First-principles data

r2SCAN run on Sc2Ge in No. 62 finished: incompressibility = 73 GPa
r²SCAN+rVV10 run on SiBCP in No. 160 finished: incompressibility = 193 GPa